DFT results

vdW-DF2 run on Hf2ZrO6 (P-3m1) (remark: doubtful: it includes the strain energy of another functional's geometry) finished: formation energy = -3.71 eV/atom
rev-vdW-DF2 run on AlB3N2As2 (Pmm2), under 6 GPa pressure finished: volume = 12.3 Å³/atom
DFT (PBE) run on AgBiGe2P4 (I-4), +1% biaxial strain parallel to (001) finished: density of states within about 0.2 eV of the Fermi level = 0.142 states/eV per atom, energy relative to the unstrained cell = 0.827 meV/atom, mean in-plane stress, positive in tension = 0.556 GPa
DFT (PBEsol) run on TaNbBi2 (Imm2) finished: density = 12.85 g/cm³, mean distance to the nearest neighbour = 2.850 Å, lattice constant a = 3.774 Å, lattice constant b = 3.833 Å, lattice constant c = 12.36 Å, mean distance from the Bi site to its 6 nearest neighbours = 2.856 Å
DFT (PBEsol) run on Ge3Si3N8 (P-6), +3% strain along [0001], no Poisson relaxation finished: mean distance to the nearest neighbour = 1.779 Å, shortest distance from Ge to its first shell of neighbours = 1.837 Å, longest distance from Ge to its first shell of neighbours = 1.864 Å
DFT (PBE) run on Pb2ZrSnO6 (P4/mmm) finished: mean electron effective mass = 0.30 m_e
PBE+D3(BJ) run on Mo2SSe2Te (P3m1), +1% biaxial strain parallel to (0001) finished: lowest optical phonon at the zone centre (negative if imaginary) = 31.09 cm⁻¹
revPBE+D3 run on InGaN2 (R3m), +1.5% biaxial strain in the (0001) plane finished: volume = 14.1 Å³/atom
WC run on Ta2SiGe (Pmmm), under 6 GPa pressure finished: density of states within about 0.2 eV of the Fermi level = 0.422 states/eV per atom, mean Fermi velocity = 7.890 10⁵ m/s
HSE06 hybrid DFT run on GaAsSe2Te, 2D sheet (remark: doubtful) finished: electron affinity = 5.15 eV
GFN1-xTB (tight binding) run on rutile titanium dioxide, under 7.5 GPa pressure finished: calculated smallest direct gap = 1.473 eV; vs observed: TiO2 (rutile, P42/mnm) at ambient pressure: smallest direct gap 3.2 eV
CHGNet 0.3.0 (machine-learned potential) run on Ba2MnVO6 (Pmm2) finished: volume = 13.5 Å³/atom
PET-OMat-S (machine-learned potential) run on NiTi2S2Se2 (Cm) finished: volume = 17.3 Å³/atom
DFT (PBEsol) run on PbGa9 (C2) finished: density of states at the Fermi level = 0.304 states/eV per atom
SCAN run on Sn2ZrGeS4Se4 (C2) finished: hole mass (harmonic mean over directions) = 1.219 m_e
DFT (PBE) run on PtNi3Cu2Al4 (P3m1) finished: volume = 14.2 Å³/atom
DFT-LDA run on Pb2SeTe (R-3m) (remark: doubtful: it includes the strain energy of another functional's geometry) finished: formation energy = -0.44 eV/atom
optB86b-vdW run on TaNiAl2 (I-4m2) finished: volume = 14.6 Å³/atom
DFT-LDA run on InGaO3 (P63/mmc), ε_biax = +1.6% in the (0001) plane, all other strains zero finished: hole mass (harmonic mean over directions) = 1.542 m_e, energy relative to the unstrained cell = 8.008 meV/atom, mean in-plane stress, positive in tension = 6.884 GPa
HSE06@PBE run on InAlO3 (R3c), ε_biax = +2.25% in the (0001) plane, all other strains zero finished: calculated smallest direct gap = 3.733 eV
GFN1-xTB (tight binding) run on Ge3Si7 (R3m) finished: transverse speed of sound in a polycrystal = 3.759 km/s, elastic Debye temperature = 440.8 K
DFT (PBE) run on Ta3Mn5B2 (P4/mbm) finished: volume = 11.8 Å³/atom
TPSS run on MgZnO2 (Cm) (remark: doubtful: it includes the strain energy of another functional's geometry) finished: energy relative to the Cm order with 56% unlike pairs = 0.676 meV/atom
DFT-LDA run on MgSn2CdO4 (Pm) finished: lattice constant a = 4.977 Å, lattice constant b = 3.474 Å, lattice constant c = 7.510 Å, density = 5.743 g/cm³, mean distance to the nearest neighbour = 2.057 Å, β of the conventional cell = 102.6 °
DFT (PBEsol) run on Hf2Nb3SiCN3 (Imm2) finished: volume = 12.2 Å³/atom
GFN1-xTB (tight binding) run on Ge5Si9 (C2), +0.8% biaxial strain parallel to (001) finished: calculated band gap = 0.28 eV
GFN1-xTB (tight binding) run on WMoS4, sheet, +0.5% biaxial strain in its plane finished: calculated smallest direct gap = 1.685 eV
DFT (PBEsol) run on La2Ru3Fe3Si4 (P2/m), -0.5% strain applied along the [010] axis finished: volume = 15.3 Å³/atom
PBE+U run on Mn3As4O6F6 (I-43m) finished: net magnetic moment = 0.26 μB/atom
DFT (PBE) run on InZnH3 (Pm-3m) finished: density of states at the Fermi level = 0.157 states/eV per atom
DFT-LDA run on Fe3Co3Si2 (R3m), ε_biax = -4.5% in the (0001) plane, all other strains zero finished: largest spin moment on one atom = 2.728 μB
DFT (PBE) run on MnOsPtGa (R3m) finished: net magnetic moment = 0.00 μB/atom